Relaxed structures from a DFT study of these cases:
- tricarbonyl(trimethylenemethane)ruthenium adsorbed on a full inhibitor layer of phenylphosphonic acid (bound by PhPO3H2 → PC6H6O3* + ½ H2; 4.5 per nm²) on bare TiN(100)
- the reaction Ru(tmm)(CO)3 → Ru(tmm)(CO)2* + CO* (Ru(tmm)(CO)3 = tricarbonyl(trimethylenemethane)ruthenium) at a full inhibitor layer of phenylphosphonic acid (bound by PhPO3H2 → PC6H6O3* + ½ H2; 4.5 per nm²) on bare TiN(100)
- the reaction [C6H6O3P]* + Ru(tmm)(CO)3 → [C6H6O3P]Ru(tmm)(CO)2* + CO (Ru(tmm)(CO)3 = tricarbonyl(trimethylenemethane)ruthenium) at a full inhibitor layer of phenylphosphonic acid (bound by PhPO3H2 → PC6H6O3* + ½ H2; 4.5 per nm²) on bare TiN(100)
- tricarbonyl(trimethylenemethane)ruthenium adsorbed on a full inhibitor layer of phenylphosphonic acid (bound by PhPO3H2 → PC6H6O3* + ½ H2; 4.5 per nm²), less one molecule per cell, on bare TiN(100)
- the reaction Ru(tmm)(CO)3 → Ru(tmm)(CO)2* + CO* (Ru(tmm)(CO)3 = tricarbonyl(trimethylenemethane)ruthenium) at a full inhibitor layer of phenylphosphonic acid (bound by PhPO3H2 → PC6H6O3* + ½ H2; 4.5 per nm²), less one molecule per cell, on bare TiN(100)
- the reaction [C6H6O3P]* + Ru(tmm)(CO)3 → [C6H6O3P]Ru(tmm)(CO)2* + CO (Ru(tmm)(CO)3 = tricarbonyl(trimethylenemethane)ruthenium) at a full inhibitor layer of phenylphosphonic acid (bound by PhPO3H2 → PC6H6O3* + ½ H2; 4.5 per nm²), less one molecule per cell, on bare TiN(100)

They can include metastable forms and reference structures, such as a clean host or a free molecule. Learned potentials proposed many of the starting structures, and made any amorphous part.

A slab (C49H48N80O24P7RuTi80), relaxed in r2SCAN+rVV10 with the first 80 atoms held:
289
Lattice="13.3585 0 0 0 13.3585 0 0 0 32.5" pbc="T T F"
N 0 0 6
N 6.679 0 6
Ti 4.676 0.668 6
Ti 11.355 0.668 6
N 2.672 1.336 6
N 9.351 1.336 6
Ti 0.668 2.004 6
Ti 7.347 2.004 6
N 5.343 2.672 6
N 12.023 2.672 6
Ti 3.34 3.34 6
Ti 10.019 3.34 6
N 1.336 4.008 6
N 8.015 4.008 6
Ti 6.011 4.676 6
Ti 12.691 4.676 6
N 4.008 5.343 6
N 10.687 5.343 6
Ti 2.004 6.011 6
Ti 8.683 6.011 6
N 0 6.679 6
N 6.679 6.679 6
Ti 4.676 7.347 6
Ti 11.355 7.347 6
N 2.672 8.015 6
N 9.351 8.015 6
Ti 0.668 8.683 6
Ti 7.347 8.683 6
N 5.343 9.351 6
N 12.023 9.351 6
Ti 3.34 10.019 6
Ti 10.019 10.019 6
N 1.336 10.687 6
N 8.015 10.687 6
Ti 6.011 11.355 6
Ti 12.691 11.355 6
N 4.008 12.023 6
N 10.687 12.023 6
Ti 2.004 12.691 6
Ti 8.683 12.691 6
Ti 0 0 8.112
Ti 6.679 0 8.112
N 4.676 0.668 8.112
N 11.355 0.668 8.112
Ti 2.672 1.336 8.112
Ti 9.351 1.336 8.112
N 0.668 2.004 8.112
N 7.347 2.004 8.112
Ti 5.343 2.672 8.112
Ti 12.023 2.672 8.112
N 3.34 3.34 8.112
N 10.019 3.34 8.112
Ti 1.336 4.008 8.112
Ti 8.015 4.008 8.112
N 6.011 4.676 8.112
N 12.691 4.676 8.112
Ti 4.008 5.343 8.112
Ti 10.687 5.343 8.112
N 2.004 6.011 8.112
N 8.683 6.011 8.112
Ti 0 6.679 8.112
Ti 6.679 6.679 8.112
N 4.676 7.347 8.112
N 11.355 7.347 8.112
Ti 2.672 8.015 8.112
Ti 9.351 8.015 8.112
N 0.668 8.683 8.112
N 7.347 8.683 8.112
Ti 5.343 9.351 8.112
Ti 12.023 9.351 8.112
N 3.34 10.019 8.112
N 10.019 10.019 8.112
Ti 1.336 10.687 8.112
Ti 8.015 10.687 8.112
N 6.011 11.355 8.112
N 12.691 11.355 8.112
Ti 4.008 12.023 8.112
Ti 10.687 12.023 8.112
N 2.004 12.691 8.112
N 8.683 12.691 8.112
N 0.003 0.002 10.247
Ti 4.687 0.675 10.228
Ti 11.385 0.677 10.21
N 9.355 1.335 10.236
Ti 0.672 2.015 10.224
Ti 7.334 2.009 10.216
N 12.022 2.675 10.244
Ti 3.337 3.323 10.223
Ti 10.017 3.365 10.219
N 8.016 4.011 10.248
Ti 6.023 4.664 10.226
Ti 12.691 4.673 10.226
N 4.008 5.346 10.243
Ti 1.978 6.002 10.222
Ti 8.681 6.025 10.241
Ti 11.357 7.331 10.243
Ti 4.704 7.368 10.243
N 2.673 8.012 10.243
Ti 0.657 8.693 10.219
N 12.018 9.346 10.249
N 5.342 9.354 10.22
Ti 10.014 9.995 10.224
Ti 6.024 11.332 10.239
Ti 12.712 11.343 10.223
N 4.008 12.027 10.248
N 10.689 12.02 10.238
Ti 1.986 12.705 10.227
Ti 8.658 12.675 10.212
N 6.679 13.354 10.247
N 2.673 1.335 10.262
N 5.34 2.671 10.252
N 1.337 4.008 10.261
N 10.685 5.346 10.273
N 6.682 6.681 10.263
N 13.355 6.68 10.264
N 9.351 8.011 10.27
Ti 7.338 8.689 10.254
Ti 3.341 10.023 10.251
N 1.343 10.691 10.263
N 8.019 10.679 10.258
Ti 9.352 1.338 12.215
Ti 4.015 5.341 12.231
Ti 2.665 8.009 12.226
Ti 4.008 12.049 12.241
Ti 10.683 12.025 12.216
N 4.668 0.655 12.305
N 11.342 0.656 12.321
N 0.658 2 12.302
N 7.367 2.003 12.291
Ti 5.347 2.619 12.349
N 9.993 3.32 12.279
N 3.358 3.353 12.303
Ti 7.985 4.011 12.336
N 5.989 4.667 12.3
N 12.703 4.684 12.289
N 8.692 6.012 12.323
N 11.338 7.332 12.33
N 0.692 8.693 12.289
N 7.34 8.671 12.337
Ti 12.034 9.347 12.335
Ti 5.318 9.356 12.328
N 10.039 10.033 12.299
N 6.013 11.373 12.327
N 12.673 11.353 12.307
N 2.024 12.705 12.308
N 8.707 12.693 12.336
Ti 2.651 1.37 12.369
Ti 12.037 2.646 12.353
Ti 1.338 4.033 12.401
Ti 10.676 5.331 12.418
N 2.016 6.02 12.355
Ti 0.005 6.667 12.39
Ti 6.672 6.685 12.363
N 4.658 7.328 12.367
Ti 9.348 8.027 12.386
N 3.313 10.031 12.359
Ti 1.351 10.697 12.405
Ti 8.016 10.697 12.384
Ti 6.72 13.328 12.368
Ti 13.354 13.355 12.35
O 11.943 2.744 14.313
O 6.769 0.111 14.396
O 1.402 3.876 14.4
O 7.747 4.144 14.413
O 10.741 4.99 14.428
O 13.32 6.892 14.411
O 12.162 9.155 14.389
O 8.1 10.569 14.385
O 1.203 10.938 14.449
O 0.102 13.247 14.404
O 2.584 1.649 14.485
O 5.41 2.265 14.471
O 6.767 6.487 14.479
O 9.299 8.313 14.512
C 4.938 9.627 14.466
H 3.596 0.654 15.04
P 5.728 0.914 15.138
H 8.873 3.352 15.08
H 5.326 3.598 15.083
P 11.022 3.653 15.106
H 12.11 10.45 15.086
P 6.846 5.125 15.169
P 12.575 7.931 15.223
P 8.426 9.357 15.231
P 0.307 11.932 15.168
O 4.401 0.076 15.256
H 0.191 1.204 15.269
P 1.74 2.678 15.27
O 9.694 2.837 15.346
O 5.386 4.594 15.3
H 6.962 7.764 15.276
H 10.467 7.672 15.353
O 4.532 9.891 15.494
O 12.226 11.388 15.457
H 2.087 7.824 15.677
O 7.151 8.632 15.759
O 0.525 1.922 15.878
O 11.268 7.41 15.904
H 9.439 11.946 15.897
H 2.997 5.225 15.952
H 13.087 5.423 16.133
H 9.393 6.015 16.148
H 2.978 11.639 16.324
H 8.383 1.176 16.368
C 1.622 8.237 16.566
C 0.237 8.398 16.607
C 11.705 3.899 16.739
C 9.144 10.008 16.739
C 6.278 1.169 16.821
C 2.444 3.325 16.784
C 7.499 5.248 16.823
C 9.542 11.329 16.782
C 0.981 12.271 16.795
C 2.939 4.626 16.851
C 12.689 4.859 16.967
C 8.8 5.719 17.004
C 7.634 1.251 17.146
C 2.319 12.023 17.09
H 4.274 1.156 17.586
H 10.489 2.371 17.605
H 3.467 8.471 17.628
H 12.456 12.961 17.558
C 2.392 8.587 17.666
C 12.992 8.929 17.749
C 5.322 1.252 17.832
C 11.253 3.112 17.796
H 5.76 4.419 17.776
H 9.07 8.139 17.829
H 11.918 9.06 17.772
H 5.677 11.071 17.789
C 0.134 12.759 17.793
H 1.858 1.596 17.914
C 6.761 4.805 17.919
C 9.239 9.203 17.902
C 2.301 2.582 17.958
O 5.652 7.601 18
C 10.063 11.873 17.964
H 7.266 11.96 18.033
H 10.366 12.912 17.98
C 3.328 5.158 18.075
H 3.723 6.163 18.121
C 13.165 5.072 18.253
C 9.35 5.769 18.277
H 0.558 5.834 18.426
H 10.372 6.112 18.402
C 2.8 12.257 18.375
C 8.01 1.421 18.473
C 6.417 8.287 18.518
C 6.495 11.326 18.453
H 3.844 12.075 18.597
H 9.058 1.485 18.737
C 1.782 9.089 18.811
C 0.404 9.269 18.85
C 11.755 3.302 19.076
C 9.779 9.746 19.078
C 10.197 11.093 19.089
C 0.612 12.975 19.077
C 5.705 1.424 19.154
C 2.678 3.12 19.179
C 3.201 4.407 19.237
C 7.309 4.875 19.193
C 12.698 4.297 19.309
C 8.599 5.359 19.374
C 1.949 12.717 19.37
C 7.053 1.507 19.475
Ru 7.316 9.567 19.565
H 2.382 9.354 19.673
H 13.29 9.681 19.734
H 4.579 9.987 19.713
H 13.304 13.354 19.844
H 4.95 1.479 19.929
H 11.393 2.691 19.896
H 10.058 9.094 19.895
C 6.284 11.333 19.862
H 6.726 4.543 20.044
H 10.632 11.504 19.992
H 2.544 2.538 20.084
H 3.495 4.835 20.189
H 13.08 4.462 20.31
C 5.426 10.273 20.328
H 8.207 12.197 20.34
H 9.025 5.407 20.37
H 2.328 12.882 20.373
H 7.36 1.631 20.507
C 7.426 11.534 20.691
C 7.725 8.381 20.975
H 5.296 10.136 21.395
H 7.311 11.442 21.764
O 7.875 7.682 21.879

A slab (C42H42N80O21P7Ti80), relaxed in r2SCAN+rVV10 with the first 80 atoms held:
272
Lattice="13.3585 0 0 0 13.3585 0 0 0 27.5" pbc="T T F"
N 0 0 6
N 6.679 0 6
Ti 4.676 0.668 6
Ti 11.355 0.668 6
N 2.672 1.336 6
N 9.351 1.336 6
Ti 0.668 2.004 6
Ti 7.347 2.004 6
N 5.343 2.672 6
N 12.023 2.672 6
Ti 3.34 3.34 6
Ti 10.019 3.34 6
N 1.336 4.008 6
N 8.015 4.008 6
Ti 6.011 4.676 6
Ti 12.691 4.676 6
N 4.008 5.343 6
N 10.687 5.343 6
Ti 2.004 6.011 6
Ti 8.683 6.011 6
N 0 6.679 6
N 6.679 6.679 6
Ti 4.676 7.347 6
Ti 11.355 7.347 6
N 2.672 8.015 6
N 9.351 8.015 6
Ti 0.668 8.683 6
Ti 7.347 8.683 6
N 5.343 9.351 6
N 12.023 9.351 6
Ti 3.34 10.019 6
Ti 10.019 10.019 6
N 1.336 10.687 6
N 8.015 10.687 6
Ti 6.011 11.355 6
Ti 12.691 11.355 6
N 4.008 12.023 6
N 10.687 12.023 6
Ti 2.004 12.691 6
Ti 8.683 12.691 6
Ti 0 0 8.112
Ti 6.679 0 8.112
N 4.676 0.668 8.112
N 11.355 0.668 8.112
Ti 2.672 1.336 8.112
Ti 9.351 1.336 8.112
N 0.668 2.004 8.112
N 7.347 2.004 8.112
Ti 5.343 2.672 8.112
Ti 12.023 2.672 8.112
N 3.34 3.34 8.112
N 10.019 3.34 8.112
Ti 1.336 4.008 8.112
Ti 8.015 4.008 8.112
N 6.011 4.676 8.112
N 12.691 4.676 8.112
Ti 4.008 5.343 8.112
Ti 10.687 5.343 8.112
N 2.004 6.011 8.112
N 8.683 6.011 8.112
Ti 0 6.679 8.112
Ti 6.679 6.679 8.112
N 4.676 7.347 8.112
N 11.355 7.347 8.112
Ti 2.672 8.015 8.112
Ti 9.351 8.015 8.112
N 0.668 8.683 8.112
N 7.347 8.683 8.112
Ti 5.343 9.351 8.112
Ti 12.023 9.351 8.112
N 3.34 10.019 8.112
N 10.019 10.019 8.112
Ti 1.336 10.687 8.112
Ti 8.015 10.687 8.112
N 6.011 11.355 8.112
N 12.691 11.355 8.112
Ti 4.008 12.023 8.112
Ti 10.687 12.023 8.112
N 2.004 12.691 8.112
N 8.683 12.691 8.112
N 6.679 0.002 10.246
Ti 4.683 0.678 10.229
Ti 11.385 0.677 10.215
N 9.356 1.337 10.241
Ti 0.673 2.012 10.229
Ti 7.335 2.006 10.222
N 12.023 2.674 10.247
Ti 3.337 3.328 10.225
Ti 10.016 3.364 10.222
Ti 6.023 4.663 10.224
Ti 12.689 4.672 10.231
N 4.003 5.341 10.24
Ti 1.975 6.002 10.227
Ti 8.682 6.023 10.24
N 6.682 6.681 10.24
Ti 4.692 7.343 10.216
N 2.67 8.011 10.237
Ti 0.652 8.686 10.223
Ti 7.365 8.688 10.227
N 5.342 9.357 10.24
Ti 3.314 10.029 10.225
Ti 10.017 9.998 10.227
Ti 12.718 11.339 10.232
Ti 6.037 11.361 10.213
N 4.009 12.027 10.241
N 10.693 12.02 10.24
Ti 1.986 12.707 10.224
Ti 8.663 12.679 10.212
N 0.002 0 10.254
N 2.674 1.336 10.26
N 5.341 2.672 10.253
N 1.336 4.007 10.264
N 8.015 4.011 10.255
N 10.684 5.346 10.278
N 13.35 6.679 10.266
Ti 11.349 7.334 10.251
N 9.354 8.011 10.273
N 12.017 9.345 10.257
N 1.339 10.689 10.261
N 8.023 10.684 10.251
Ti 9.349 1.342 12.228
Ti 4.01 5.341 12.229
Ti 2.677 8.017 12.219
Ti 5.34 9.358 12.228
Ti 4.012 12.028 12.227
Ti 10.686 12.026 12.217
N 4.667 0.651 12.316
N 11.346 0.652 12.326
N 0.662 1.998 12.31
N 7.368 2.011 12.298
Ti 5.352 2.631 12.35
N 9.993 3.322 12.273
N 3.36 3.353 12.302
Ti 7.975 4.028 12.345
N 5.985 4.671 12.299
N 12.699 4.677 12.3
N 8.683 6.016 12.323
Ti 6.656 6.695 12.32
N 11.325 7.332 12.336
N 0.692 8.687 12.3
N 7.325 8.689 12.315
N 10.038 10.03 12.304
N 6.004 11.348 12.33
N 12.678 11.349 12.326
N 2.031 12.7 12.296
N 8.707 12.698 12.326
Ti 2.665 1.359 12.368
Ti 12.042 2.641 12.357
Ti 1.341 4.031 12.403
Ti 10.669 5.322 12.428
N 2.014 6.023 12.361
Ti -0.001 6.662 12.393
N 4.659 7.356 12.351
Ti 9.333 8.025 12.397
Ti 12.029 9.347 12.351
N 3.352 10.018 12.373
Ti 1.358 10.689 12.395
Ti 8.02 10.71 12.379
Ti 0.001 13.349 12.365
Ti 6.707 13.333 12.365
O 11.922 2.696 14.329
O 6.722 0.103 14.356
O 1.454 3.881 14.413
O 10.688 4.926 14.445
O 6.653 6.567 14.386
O 13.216 6.831 14.407
O 12.153 9.147 14.423
O 8.173 10.65 14.385
O 1.301 10.931 14.422
O 0.155 13.231 14.428
O 2.614 1.618 14.464
O 5.471 2.337 14.485
O 7.717 4.259 14.476
O 9.131 8.28 14.533
H 3.688 0.747 15.147
H 8.788 3.272 15.076
P 10.931 3.561 15.084
H 5.3 3.698 15.072
P 6.782 5.253 15.15
H 6.685 7.891 15.072
P 5.825 1.007 15.17
O 9.603 2.71 15.203
P 12.519 7.891 15.234
P 8.249 9.365 15.185
H 12.261 10.435 15.162
P 0.454 11.933 15.188
H 0.216 1.259 15.312
P 1.816 2.673 15.255
O 5.328 4.688 15.307
H 10.391 7.67 15.429
H 2.01 7.888 15.362
O 4.491 0.247 15.5
O 6.802 8.82 15.451
O 12.427 11.335 15.6
O 0.593 1.959 15.909
O 11.21 7.413 15.943
H 10.224 11.266 16.019
H 12.939 5.274 16.24
H 3.11 11.367 16.185
H 2.411 5.331 16.27
H 9.443 5.565 16.274
C 1.654 8.191 16.341
H 7.797 12.802 16.496
C 0.279 8.276 16.574
C 6.667 1.261 16.726
C 2.637 3.247 16.736
C 11.505 3.765 16.763
C 7.357 5.616 16.802
C 8.885 9.78 16.803
C 1.251 12.271 16.755
C 9.892 10.74 16.903
C 2.71 4.609 17.023
C 12.507 4.692 17.046
C 2.557 11.845 16.983
C 7.576 0.283 17.146
C 8.723 5.68 17.075
H 5.7 3.119 17.236
H 3.621 8.418 17.163
C 2.555 8.476 17.355
H 2.926 1.252 17.494
C 6.405 2.358 17.546
H 10.192 2.263 17.563
H 5.375 5.778 17.611
H 12.894 13.265 17.603
C 2.994 2.311 17.709
C 10.978 2.974 17.785
C 6.434 5.831 17.827
C 13.172 8.657 17.832
C 0.537 12.893 17.786
H 7.63 8.407 17.877
H 12.106 8.718 18.013
C 8.425 9.137 17.951
C 10.47 11.019 18.132
H 11.28 11.736 18.19
C 3.143 12.026 18.232
C 3.12 5.028 18.283
C 8.193 0.398 18.384
C 12.956 4.849 18.351
C 9.162 5.898 18.375
H 4.167 11.708 18.392
H 3.141 6.087 18.512
H 0.363 5.584 18.569
H 10.227 5.928 18.576
C 2.085 8.846 18.612
H 8.885 12.989 18.708
C 7.043 2.478 18.774
C 0.719 8.94 18.848
C 3.417 2.735 18.96
C 1.116 13.053 19.035
C 11.451 3.116 19.084
C 6.875 6.067 19.121
C 7.926 1.495 19.198
C 8.986 9.442 19.186
C 3.471 4.093 19.251
C 10.016 10.371 19.276
C 2.418 12.61 19.261
H 6.845 3.342 19.396
C 12.433 4.059 19.369
C 8.24 6.074 19.399
H 2.79 9.07 19.405
H 3.698 2.002 19.707
H 0.559 0.183 19.827
H 0.355 9.236 19.825
H 11.04 2.498 19.875
H 6.151 6.228 19.913
H 8.623 8.942 20.076
H 8.417 1.589 20.161
H 3.783 4.424 20.235
H 10.462 10.595 20.239
H 2.871 12.739 20.238
H 12.795 4.178 20.384
H 8.586 6.23 20.415

A slab (C49H48N80O24P7RuTi80), relaxed in r2SCAN+rVV10 with the first 80 atoms held:
289
Lattice="13.3585 0 0 0 13.3585 0 0 0 32.5" pbc="T T F"
N 0 0 6
N 6.679 0 6
Ti 4.676 0.668 6
Ti 11.355 0.668 6
N 2.672 1.336 6
N 9.351 1.336 6
Ti 0.668 2.004 6
Ti 7.347 2.004 6
N 5.343 2.672 6
N 12.023 2.672 6
Ti 3.34 3.34 6
Ti 10.019 3.34 6
N 1.336 4.008 6
N 8.015 4.008 6
Ti 6.011 4.676 6
Ti 12.691 4.676 6
N 4.008 5.343 6
N 10.687 5.343 6
Ti 2.004 6.011 6
Ti 8.683 6.011 6
N 0 6.679 6
N 6.679 6.679 6
Ti 4.676 7.347 6
Ti 11.355 7.347 6
N 2.672 8.015 6
N 9.351 8.015 6
Ti 0.668 8.683 6
Ti 7.347 8.683 6
N 5.343 9.351 6
N 12.023 9.351 6
Ti 3.34 10.019 6
Ti 10.019 10.019 6
N 1.336 10.687 6
N 8.015 10.687 6
Ti 6.011 11.355 6
Ti 12.691 11.355 6
N 4.008 12.023 6
N 10.687 12.023 6
Ti 2.004 12.691 6
Ti 8.683 12.691 6
Ti 0 0 8.112
Ti 6.679 0 8.112
N 4.676 0.668 8.112
N 11.355 0.668 8.112
Ti 2.672 1.336 8.112
Ti 9.351 1.336 8.112
N 0.668 2.004 8.112
N 7.347 2.004 8.112
Ti 5.343 2.672 8.112
Ti 12.023 2.672 8.112
N 3.34 3.34 8.112
N 10.019 3.34 8.112
Ti 1.336 4.008 8.112
Ti 8.015 4.008 8.112
N 6.011 4.676 8.112
N 12.691 4.676 8.112
Ti 4.008 5.343 8.112
Ti 10.687 5.343 8.112
N 2.004 6.011 8.112
N 8.683 6.011 8.112
Ti 0 6.679 8.112
Ti 6.679 6.679 8.112
N 4.676 7.347 8.112
N 11.355 7.347 8.112
Ti 2.672 8.015 8.112
Ti 9.351 8.015 8.112
N 0.668 8.683 8.112
N 7.347 8.683 8.112
Ti 5.343 9.351 8.112
Ti 12.023 9.351 8.112
N 3.34 10.019 8.112
N 10.019 10.019 8.112
Ti 1.336 10.687 8.112
Ti 8.015 10.687 8.112
N 6.011 11.355 8.112
N 12.691 11.355 8.112
Ti 4.008 12.023 8.112
Ti 10.687 12.023 8.112
N 2.004 12.691 8.112
N 8.683 12.691 8.112
N 6.682 0 10.24
Ti 4.681 0.677 10.223
Ti 11.384 0.661 10.244
N 9.36 1.338 10.246
Ti 0.663 2.01 10.243
Ti 7.339 2.006 10.219
Ti 3.336 3.32 10.216
Ti 10.02 3.359 10.237
Ti 6.021 4.652 10.211
Ti 12.687 4.675 10.23
N 4.004 5.341 10.233
Ti 1.975 6 10.213
Ti 8.683 6.023 10.24
N 6.679 6.673 10.225
Ti 4.695 7.355 10.214
N 2.671 8.013 10.234
Ti 0.65 8.696 10.228
Ti 7.362 8.687 10.198
N 5.343 9.355 10.242
Ti 3.329 10.028 10.225
N 8.024 10.689 10.237
Ti 6.025 11.352 10.21
N 4.007 12.028 10.244
Ti 1.98 12.706 10.229
Ti 8.681 12.684 10.212
N 2.668 1.334 10.257
N 5.341 2.666 10.25
N 12.02 2.673 10.255
N 1.335 4.004 10.258
N 8.018 4.01 10.254
N 10.683 5.35 10.269
N 13.35 6.683 10.257
Ti 11.349 7.345 10.26
N 9.354 8.015 10.286
N 12.019 9.349 10.275
Ti 10.027 10.006 10.251
N 1.341 10.691 10.268
Ti 12.705 11.343 10.261
N 10.693 12.019 10.252
N 0 13.357 10.279
Ti 9.351 1.342 12.238
Ti 4.005 5.336 12.217
Ti 2.681 8.012 12.212
N 7.335 8.681 12.197
Ti 4.027 12.033 12.237
N 4.671 0.655 12.296
N 0.656 2.004 12.336
N 7.365 2.01 12.301
Ti 5.35 2.623 12.347
N 3.364 3.345 12.285
N 9.995 3.337 12.313
Ti 7.978 4.021 12.338
N 5.979 4.658 12.279
N 12.701 4.684 12.295
N 2.02 6.023 12.333
N 8.67 6.019 12.333
Ti 6.655 6.65 12.285
N 4.659 7.341 12.332
N 0.704 8.69 12.303
Ti 5.35 9.339 12.292
N 10.014 10.016 12.347
Ti 8.002 10.739 12.332
N 12.696 11.335 12.349
N 5.992 11.361 12.293
Ti 10.668 12.017 12.29
N 2.034 12.707 12.292
N 8.695 12.699 12.32
N 11.351 0.662 12.369
Ti 2.65 1.363 12.36
Ti 12.031 2.663 12.351
Ti 1.348 4.037 12.386
Ti 10.661 5.352 12.373
Ti 0.02 6.655 12.369
N 11.319 7.348 12.356
Ti 9.288 8.045 12.437
Ti 12.038 9.331 12.383
N 3.368 10.01 12.359
Ti 1.388 10.689 12.398
Ti 0.005 13.336 12.423
Ti 6.715 13.34 12.353
O 7.742 10.656 14.344
O 6.766 0.084 14.356
O 11.928 2.862 14.414
O 1.585 3.963 14.381
O 6.493 6.517 14.367
O 13.315 6.782 14.36
H 11.323 11.77 14.428
O 2.589 1.612 14.463
O 5.432 2.252 14.509
O 7.653 4.274 14.468
O 10.723 5.1 14.509
O 8.624 8.287 14.519
O 5.996 8.94 14.478
O 12.311 9.137 14.517
O 1.611 10.97 14.458
O 0.197 13.088 14.46
H 5.886 7.952 14.583
H 9.777 10.792 14.793
P 7.546 9.275 14.92
H 3.608 0.585 15.003
H 8.759 3.486 15.028
C 10.388 11.652 14.979
P 5.728 0.875 15.116
H 5.247 3.606 15.134
O 4.413 0.004 15.179
H 13.109 2.372 15.247
P 1.871 2.735 15.228
P 10.917 3.728 15.165
P 6.676 5.233 15.152
P 12.66 7.827 15.239
H 2.085 8.388 15.164
H 11.726 0.553 15.306
O 9.577 2.934 15.259
O 5.255 4.603 15.327
P 0.798 11.958 15.274
H 11.05 6.448 15.397
H 12.681 10.341 15.397
C 9.937 12.774 15.726
O 0.544 2.204 15.84
O 11.367 7.246 15.908
C 10.93 0.383 16.015
O 13 11.108 15.984
H 9.309 5.754 16.195
C 1.805 8.324 16.211
H 13.173 5.127 16.384
H 2.26 5.297 16.476
H 5.328 10.077 16.517
H 7.178 2.964 16.585
C 0.468 8.116 16.562
H 10.675 1.191 16.678
C 2.763 3.215 16.699
C 7.33 9.316 16.693
H 3.293 11.24 16.663
C 6.282 1.029 16.811
C 7.268 5.576 16.803
H 8.388 11.659 16.785
C 1.572 12.513 16.789
C 11.469 3.902 16.86
H 3.812 8.566 16.916
C 9.107 12.462 16.865
C 8.632 5.74 17.036
C 2.688 4.543 17.128
Ru 11.142 11.819 17.124
H 13.305 0.492 17.223
H 3.396 1.221 17.214
C 12.61 4.64 17.173
C 2.773 8.444 17.194
H 9.275 8.561 17.167
C 6.104 9.759 17.202
C 6.98 2.146 17.26
C 2.718 11.904 17.296
H 5.53 12.449 17.334
C 3.341 2.256 17.527
H 8.821 13.283 17.51
C 0.824 0.004 17.614
H 9.866 2.71 17.647
C 8.336 8.924 17.567
H 5.32 5.48 17.693
C 6.057 13.325 17.686
C 10.771 3.253 17.881
C 6.377 5.616 17.875
C 0.117 8.025 17.906
C 11.038 10.243 18.15
H 12.453 7.812 18.179
C 9.109 5.888 18.33
C 3.145 4.886 18.392
C 13.033 4.731 18.493
H 10.173 6.01 18.497
C 2.408 8.4 18.537
C 7.424 2.216 18.575
C 5.883 9.772 18.569
C 3.1 12.149 18.61
H 0.553 5.311 18.732
H 3.068 5.914 18.725
C 11.372 12.711 18.73
C 3.823 2.611 18.781
C 1.207 0.234 18.926
H 7.941 3.104 18.917
C 1.082 8.194 18.892
C 8.121 8.982 18.94
C 6.517 0.025 18.993
O 11.024 9.43 18.974
H 4.915 10.061 18.954
H 3.999 11.701 19.005
C 11.216 3.315 19.193
C 3.703 3.919 19.224
C 6.854 5.776 19.167
H 3.166 8.506 19.305
C 7.196 1.154 19.442
H 4.28 1.856 19.408
C 8.221 5.888 19.398
C 6.896 9.393 19.441
C 2.343 12.976 19.429
H 0.613 0.894 19.546
C 12.347 4.061 19.5
H 8.91 8.687 19.615
H 6.359 12.541 19.657
O 11.37 13.324 19.712
H 0.795 8.143 19.935
H 10.677 2.784 19.968
H 6.157 5.795 19.997
H 4.057 4.191 20.212
H 8.595 5.996 20.41
H 7.554 1.201 20.464
H 12.699 4.121 20.523
H 6.726 9.406 20.512
H 2.651 13.15 20.454
O 11.421 10.118 23.964
C 11.973 10.754 24.71
